1. Pd (R-3m): PET-OMAD-S (machine-learned potential) (remark: without LO-TO splitting) highest zone-center phonon frequency 197 cm⁻¹
2. Zn₆S₅Se (Pmm2): DFT-PBEsol (remark: without LO-TO splitting) highest zone-center phonon frequency 336 cm⁻¹
3. V₂TiSiC₄ (P3m1), keeping the Ta₂TiSiC₄ lattice: DFT-r2SCAN (remark: without LO-TO splitting) highest zone-center phonon frequency 644 cm⁻¹
4. ordered Zr₀.₅Ti₀.₅Zn₂ (F4̄3m), (001) plane strained biaxially by +2.25%: DFT-r2SCAN (remark: without LO-TO splitting) highest zone-center phonon frequency 276 cm⁻¹
5. PtSnSeS₂ (C2/m), (010) plane strained biaxially by -2.25%: r2SCAN+rVV10 (remark: without LO-TO splitting) highest zone-center phonon frequency 387 cm⁻¹
6. NaCaBN₂ (I4̄m2): DFT-PBEsol (remark: without LO-TO splitting) highest zone-center phonon frequency 1662 cm⁻¹
7. WSCl₄ (P1̄), external pressure of 1.5 GPa: r2SCAN+D3(BJ) (remark: without LO-TO splitting) highest zone-center phonon frequency 574 cm⁻¹
8. tetragonal perovskite SrRuO₃ (I4/mcm), uniaxial strain ε = -2% along [001]: DFT-r2SCAN (remark: without LO-TO splitting) highest zone-center phonon frequency 715 cm⁻¹